crystal; symmetry; system; method; remark; defect formation enthalpy ΔH_f [eV]
monoclinic Ga3AlAs2Sb2; Pm, No. 6; neutral point defect As(Sb) (next to 4 Ga), 32-atom cell, from the pure elements; SCAN+rVV10; doubtful: it includes the strain energy of another functional's geometry; -0.45
Zr6SnBi2; P31m; neutral Bi-on-Zr antisite (4-fold site), 27-atom cell, from the pure elements; hybrid DFT (HSE06); doubtful: it includes the strain energy of another functional's geometry; 2.51
Hf6RuIn2; P-62m; neutral Ru-on-Hf antisite (14-fold site), 27-atom cell, from the pure elements; TM; doubtful: it includes the strain energy of another functional's geometry; 0.74
monoclinic ordered Sn0.1875Si0.8125; Cm, No. 8; neutral point defect Li(i), 32-atom cell, Si-rich; hybrid DFT (HSE06); doubtful: it includes the strain energy of another functional's geometry; 0.40
tetragonal CaRh2Ge2; I4/mmm, No. 139; neutral point defect V(Ca), 25-atom cell, from the pure elements; DFT (PBEsol); -; 3.34
tetragonal ordered Ba0.25Sr0.75S; P4/mmm, No. 123; neutral point defect V(Sr) (site 1 of 2), 32-atom cell, from the pure elements; MACE-MPA-0+D3(BJ) (machine-learned potential); -; 5.91
tetragonal Zr2PdNiCu2Ga2; P-4m2, No. 115; neutral point defect V(Zr), 32-atom cell, from the pure elements; PET-MAD-S 1.6 (machine-learned potential); -; 0.56
monoclinic MgMnO2; C2/m, No. 12; neutral point defect V(Mg), 32-atom cell, from the pure elements; r2SCAN+rVV10; doubtful: it includes the strain energy of another functional's geometry; 3.59
ordered W0.5Mo0.5S2; -; neutral point defect S(W) in a sheet, 24-atom cell, from the pure elements; SCAN+rVV10; -; 6.09
trigonal Cd5HgSe3Te3; P3m1, No. 156; neutral point defect V(Se) (site 2 of 3), 36-atom cell, from the pure elements; DFT (PBEsol); -; 2.80
rhombohedral Rb3NbSe3Te; R3m, No. 160; neutral point defect Rb(i), 32-atom cell, from the pure elements; DFT (r2SCAN); -; 0.26
trigonal K3ScTa2O9; P-3m1, No. 164; neutral point defect V(O) (next to 2 Ta), 30-atom cell, from the pure elements; vdW-DF; doubtful: it includes the strain energy of another functional's geometry; 0.49
tetragonal Sr2Pd4PAs3; P-4m2, No. 115; neutral point defect V(As) (4-fold site), 40-atom cell, from the pure elements; hybrid DFT (HSE06); doubtful: it includes the strain energy of another functional's geometry; 0.73
rhombohedral Nb4MoS10; R3m, No. 160; neutral point defect V(S) (site 5 of 10), 45-atom cell, from the pure elements; PET-OMAD-S (machine-learned potential); doubtful: it includes the strain energy of another functional's geometry; 2.83
rhombohedral Pt5Cu3; R-3m, No. 166; neutral point defect V(Cu), 32-atom cell, Cu-rich; rMS-RPBEl; doubtful: it includes the strain energy of another functional's geometry; 1.34
triclinic In4Ga3Te6Se; P-1, No. 2; neutral point defect Te(Ga) (site 1 of 2), 28-atom cell, from the pure elements; DFT-LDA; doubtful: it includes the strain energy of another functional's geometry; 0.52
tetragonal Ti4NbCN4; I4/mmm, No. 139; neutral point defect Ti(Nb), 50-atom cell, from the pure elements; r2SCAN+SOC; doubtful: it includes the strain energy of another functional's geometry; -1.30
hexagonal CuTiGe; P6_3mc, No. 186; neutral point defect Cu(Ge), 36-atom cell, from the pure elements; DFT-LDA; doubtful: it includes the strain energy of another functional's geometry; 1.15
hexagonal YAuSi; P6_3/mmc, No. 194; neutral point defect V(Si), 24-atom cell, from the pure elements; hybrid DFT (HSE06); doubtful: it includes the strain energy of another functional's geometry; 2.08
CuH3NCl; I213; neutral H vacancy, 48-atom cell, from the pure elements; PET-OMat-S (machine-learned potential); -; 1.67
orthorhombic Zr5Zn2Sn; Fmmm, No. 69; neutral point defect V(Zn) (site 1 of 2), 32-atom cell, from the pure elements; DFT (PBEsol); -; 1.50
monoclinic RbLiCd3O4; Cm, No. 8; neutral point defect Li(Cd) (site 3 of 3), 27-atom cell, from the pure elements; hybrid DFT (HSE06); doubtful: it includes the strain energy of another functional's geometry; 0.40
CsHSe; R3m; neutral Se vacancy, 36-atom cell, from the pure elements; SevenNet-0 (machine-learned potential); -; 2.01
Mg3In; P63/mmc; neutral Mg-on-In antisite, 24-atom cell, In-rich; DFT (r2SCAN); -; 0.69
cubic MnRhCoZn; F-43m, No. 216; neutral point defect Co(Mn), 32-atom cell, from the pure elements; DFT (PBEsol); -; 0.45
InGa3Te2Se2; R3m; neutral In vacancy, 32-atom cell, from the pure elements; rVV10; -; 1.86
orthorhombic WMo3Cu2Al10; Cmmm, No. 65; neutral point defect Cu(Mo) (next to 12 Al), 32-atom cell, from the pure elements; DFT (PBEsol); -; 1.37
IrCu7; P4/mmm; neutral Cu vacancy (site 2 of 4), 32-atom cell, Cu-rich; PET-OMat-S (machine-learned potential); -; 1.10
orthorhombic Ni2Si; Pmmn, No. 59; neutral point defect Ni(Si), 36-atom cell, Si-rich; DFT (PBEsol); -; 3.07
MgCdS2; R3m; neutral S vacancy (next to 4 Mg), 32-atom cell, from the pure elements; MS-PBEl; doubtful: it includes the strain energy of another functional's geometry; 4.37
orthorhombic P; Amm2, No. 38; neutral point defect V(P) (site 3 of 4), 24-atom cell, from the pure elements; HSE06+D3(BJ); doubtful: it includes the strain energy of another functional's geometry; 2.19
tetragonal AuCu2AlS4; I-42m, No. 121; neutral point defect V(Al), 32-atom cell, from the pure elements; DFT (r2SCAN); -; 4.71